Computed values

## PKU-5 (Al4B6O15)
r2SCAN results
G-modulus: 80 GPa
Young's modulus of elasticity: 195 GPa

## TaWB (Cmcm)
r2SCAN results
G-modulus: 194 GPa
Young's modulus of elasticity: 481 GPa

## rhombohedral ordered MgTe₀.₂₅Se₀.₇₅ (R3m)
r2SCAN results
G-modulus: 17 GPa
Young's modulus of elasticity: 44 GPa

## NiAs-type IrSn (P6₃/mmc)
r2SCAN results
G-modulus: 63 GPa
Young's modulus of elasticity: 168 GPa